Simulation summary

| Formula | Symmetry | System | Functional | Remark | Result |
|---|---|---|---|---|---|
| m-HfO2 | - | Pd at the Hf position, μ_tot(q = -2) = 0 μB, μ_tot(q = -3) = 1 μB | r2SCAN | such values missed their lab check | Franck–Condon relaxation energy in charge state -2 after a vertical transition from charge state -3 1.17 eV; S (q = -2, from the q = -3 geometry) 22; effective vibrational energy ħΩ of the charge -2 state along the -2/-3 configuration coordinate 47 meV; Franck–Condon relaxation energy in charge state -3 after a vertical transition from charge state -2 1.12 eV; S (q = -3, from the q = -2 geometry) 23; effective vibrational energy ħΩ of the charge -3 state along the -2/-3 configuration coordinate 42 meV |
| alpha-quartz SiO2 | P3_221, no. 154 | Cd at the Si position, μ_tot(q = 0) = 0 μB, μ_tot(q = -1) = 1 μB | HSE06 | it has rearranged away from the named sites; a lower electronic state was found; such values missed their lab check | Franck–Condon relaxation energy in charge state 0 after a vertical transition from charge state -1 2.71 eV; Franck–Condon relaxation energy in charge state -1 after a vertical transition from charge state 0 4.77 eV |
| Si | - | S-Sn pair (S(Si)–Sn(Si)), μ_tot(q = +1) = 1 μB, μ_tot(q = 0) = 0 μB | r2SCAN | such values missed their lab check | Franck–Condon relaxation energy in charge state +1 after a vertical transition from charge state 0 0.01 eV; S (q = +1, from the q = 0 geometry) 0.43; effective vibrational energy ħΩ of the charge +1 state along the +1/0 configuration coordinate 33 meV; Franck–Condon relaxation energy in charge state 0 after a vertical transition from charge state +1 0.01 eV; S (q = 0, from the q = +1 geometry) 0.42; effective vibrational energy ħΩ of the charge 0 state along the +1/0 configuration coordinate 32 meV |
| indium gallium zinc oxide InGaZnO4 | P2/m, no. 10 | Al-vacancy pair (Al(Ga)–V(O)), ordered-cation model, O site with local environment Ga×1, In×3, mean 2.15 Å, N↑ − N↓ equivalent to 0 μB at q = +2 and 1 μB at q = +1 | DD-r²SCAN | one charge is never the lowest (negative U); the pair isn't bound at some charges; such values missed their lab check | Franck–Condon relaxation energy in charge state +2 after a vertical transition from charge state +1 1.07 eV; S (q = +2, from the q = +1 geometry) 40; effective vibrational energy ħΩ of the charge +2 state along the +2/+1 configuration coordinate 22 meV; effective vibrational energy ħΩ of the charge +1 state along the +2/+1 configuration coordinate 21 meV; emission FWHM at 0 K for hole capture in charge state +1 0.46 eV |
| β-Si3N4 | P6_3/m, no. 176 | C in an interstitial position, net spin moment: 1 μB for charge -1, 0 μB for charge -2, metastable defect configuration for charge -1 | HSE06 | such values missed their lab check | Franck–Condon relaxation energy in charge state -1 after a vertical transition from charge state -2 1.40 eV; S (q = -1, from the q = -2 geometry) 37; effective vibrational energy ħΩ of the charge -1 state along the -1/-2 configuration coordinate 33 meV; Franck–Condon relaxation energy in charge state -2 after a vertical transition from charge state -1 1.29 eV; S (q = -2, from the q = -1 geometry) 24; effective vibrational energy ħΩ of the charge -2 state along the -1/-2 configuration coordinate 49 meV |
| wurtzite GaN | P63mc | vacancy of N, net spin 0 μB at charge +1 and 1 μB at charge 0 | HISS | from an extrapolated curve; such values missed their lab check | Franck–Condon relaxation energy in charge state 0 after a vertical transition from charge state +1 0.81 eV; S (q = 0, from the q = +1 geometry) 27 |
| corundum (Al2O3) | - | Ga at the Al position, μ_tot(q = 0) = 0 μB, μ_tot(q = -1) = 1 μB | DD-r²SCAN | one charge is never the lowest (negative U); such values missed their lab check | Franck–Condon relaxation energy in charge state 0 after a vertical transition from charge state -1 2.22 eV; S (q = 0, from the q = -1 geometry) 38; effective vibrational energy ħΩ of the charge 0 state along the 0/-1 configuration coordinate 53 meV; effective vibrational energy ħΩ of the charge -1 state along the 0/-1 configuration coordinate 48 meV; emission FWHM at 0 K for hole capture in charge state -1 0.84 eV |
| 4H-SiC | P63mc | Ga on Si's site next to a vacancy of C, on the hexagonal site of Si and the quasi-cubic site of C, net spin 1 μB at charge 0 and 0 μB at charge -1, in a metastable form at charge 0 | r2SCAN | a lower electronic state was found; such values missed their lab check | Franck–Condon relaxation energy in charge state 0 after a vertical transition from charge state -1 0.61 eV; S (q = 0, from the q = -1 geometry) 18; effective vibrational energy ħΩ of the charge 0 state along the 0/-1 configuration coordinate 30 meV; Franck–Condon relaxation energy in charge state -1 after a vertical transition from charge state 0 0.55 eV; S (q = -1, from the q = 0 geometry) 14; effective vibrational energy ħΩ of the charge -1 state along the 0/-1 configuration coordinate 34 meV |